Calculated properties

| compound | space group | system | theory | remark | result |
|---|---|---|---|---|---|
| Au3Ag3Ga | No. 176 | point defect Cd(Ga), site fraction 1/4 | DFT (LDA) | - | electronic density of states near the Fermi level (within about 0.4 eV) 0.278 states/eV per atom |
| Hf2PdAg3 | No. 99 | - | DFT-r2SCAN | - | electronic density of states near the Fermi level (within about 0.4 eV) 0.385 states/eV per atom |
| Zr2Ta3Ge4 | No. 14 | - | r2SCAN+SOC | - | electronic density of states near the Fermi level (within about 0.4 eV) 0.349 states/eV per atom |
| Ba2Ga3Si | No. 187 | point defect Ba(i)[0], 24-site supercell | rMGGAC | - | electronic density of states near the Fermi level (within about 0.4 eV) 0.409 states/eV per atom |
| W2N3 | No. 194 | point defect S(N) (3-fold site), site fraction 1/24 | vdW-DF-C09 | - | electronic density of states near the Fermi level (within about 0.4 eV) 0.364 states/eV per atom |
| Au8Cu3 | No. 12 | point defect V(Cu)[0] (next to 12 Au), 33-site supercell | DFT-PBEsol | - | electronic density of states near the Fermi level (within about 0.4 eV) 0.298 states/eV per atom |
| Co21Ga2B6 | Fm-3m | Ir substituting for Co (next to 2 B), 1 in 21 | DFT-r2SCAN | - | electronic density of states near the Fermi level (within about 0.4 eV) 0.919 states/eV per atom; spin polarisation near the Fermi level -61.04 %; largest atomic spin magnetic moment 1.952 μ_B |
| Co3Ge4 | C2/m | - | SG4 | - | electronic density of states near the Fermi level (within about 0.4 eV) 0.845 states/eV per atom |
| Lu5Ga3O | No. 69 | - | DFT-r2SCAN | - | electronic density of states near the Fermi level (within about 0.4 eV) 0.370 states/eV per atom |
| Co4NiCu | No. 174 | point defect V(Cu)[0], 36-site supercell | r2SCAN+rVV10 | - | electronic density of states near the Fermi level (within about 0.4 eV) 0.809 states/eV per atom; spin polarisation near the Fermi level -65.15 %; largest atomic spin magnetic moment 2.015 μ_B |
| Ba6Ga5N | No. 167 | point defect V(Ga)[0] (3-fold site), 24-site supercell | DFT-HSE06 | - | electronic density of states near the Fermi level (within about 0.4 eV) 0.439 states/eV per atom |
| A15 Nb3Pt | Pm-3n | Al substituting for Nb, 1 in 24 | DFT-HSE06 | - | electronic density of states near the Fermi level (within about 0.4 eV) 0.720 states/eV per atom |
| Cr2TaNbC4 | R-3m | Zr substituting for Nb, 1 in 4 | DFT-PBEsol | - | electronic density of states near the Fermi level (within about 0.4 eV) 0.599 states/eV per atom; spin polarisation near the Fermi level 37.00 %; largest atomic spin magnetic moment 1.530 μ_B |
| Zr6AlC4 | No. 11 | point defect V(Al)[0], 44-site supercell | DFT-r2SCAN | - | electronic density of states near the Fermi level (within about 0.4 eV) 0.394 states/eV per atom |
| CuAu-type NbIr | - | - | OFR2 | - | electronic density of states near the Fermi level (within about 0.4 eV) 0.831 states/eV per atom |
| 1T-PtSe2 | No. 164 | - | rev-vdW-DF2 | doubtful: the average over energy may be far from the value at the Fermi level itself, and can even change the other way | electronic density of states near the Fermi level (within about 0.4 eV) 0.285 states/eV per atom |
| Pd12CuSb3 | P4/mmm | neutral Sb-on-Pd antisite (site 4 of 5), 32-atom cell | BEEF-vdW | - | electronic density of states near the Fermi level (within about 0.4 eV) 0.477 states/eV per atom |
| Ti4SiN2 | Cmcm | O substituting for N, 1 in 12 | DFT-PBEsol | - | electronic density of states near the Fermi level (within about 0.4 eV) 0.517 states/eV per atom |
| Zr3Ti3NiSb2 | P31m | neutral Ti vacancy, 27-atom cell | DFT-HSE06 | - | electronic density of states near the Fermi level (within about 0.4 eV) 0.604 states/eV per atom |
| KBa3Ru2O9 | P-3m1 | P substituting for O (5-fold site), 1 in 18 | DFT-HSE06 | not the ground state | electronic density of states near the Fermi level (within about 0.4 eV) 0.148 states/eV per atom; spin polarisation near the Fermi level 99.53 %; total spin magnetic moment of the cell 9 μ_B; largest atomic spin magnetic moment 1.594 μ_B |
| Mg2ZrIr3 | P2/m | Ti substituting for Zr, 1 in 8 | SCAN+rVV10 | - | electronic density of states near the Fermi level (within about 0.4 eV) 0.308 states/eV per atom |
| La2Pt3AgSn4 | No. 115 | - | r2SCAN+SOC | - | electronic density of states near the Fermi level (within about 0.4 eV) 0.427 states/eV per atom |
| Fe3CoPd2Ni6 | Pm | Cu substituting for Fe (next to 9 Ni and 3 Pd), 1 in 6 | DFT-HSE06 | - | electronic density of states near the Fermi level (within about 0.4 eV) 0.295 states/eV per atom; spin polarisation near the Fermi level -31.73 %; total spin magnetic moment of the cell 31.85 μ_B; largest atomic spin magnetic moment 3.575 μ_B |
| Sc4AuAg2In | R-3m | neutral Au-on-Sc antisite (14-fold site), 32-atom cell | AM05 | - | electronic density of states near the Fermi level (within about 0.4 eV) 0.781 states/eV per atom |
| Hf2PdNi3Al2 | No. 115 | point defect Al(Hf)[0], 32-site supercell | DFT-HSE06 | - | electronic density of states near the Fermi level (within about 0.4 eV) 0.427 states/eV per atom |
| Ti2Ru3RhAl2 | No. 25 | - | WC | - | electronic density of states near the Fermi level (within about 0.4 eV) 0.373 states/eV per atom |
| Y2Pt3AuGa4 | No. 115 | point defect V(Pt)[0] (5-fold site), 30-site supercell | DFT-r2SCAN | - | electronic density of states near the Fermi level (within about 0.4 eV) 0.508 states/eV per atom |
| Pd2Te3 | No. 166 | - | r2SCAN+SOC | - | electronic density of states near the Fermi level (within about 0.4 eV) 0.536 states/eV per atom |
| Pt6Ag3AuCu4 | No. 1 | - | DFT-PBEsol | - | electronic density of states near the Fermi level (within about 0.4 eV) 0.619 states/eV per atom; mixing energy relative to Pt3Ag2Cu2 and Pt3Au2Cu2 in the C2/m structure -2.192 meV per atom |
| W2Mo5 | No. 139 | point defect W(Mo)[0] (next to 8 Mo), 35-site supercell | DFT-PBEsol | - | electronic density of states near the Fermi level (within about 0.4 eV) 0.584 states/eV per atom |
| Au6Si | P4/mmm | Pt substituting for Au (site 2 of 3), 1 in 24 | DFT-PBEsol | - | electronic density of states near the Fermi level (within about 0.4 eV) 0.344 states/eV per atom |
| Ba2Pt4InSn | P-3m1 | - | DFT-HSE06 | - | electronic density of states near the Fermi level (within about 0.4 eV) 0.361 states/eV per atom |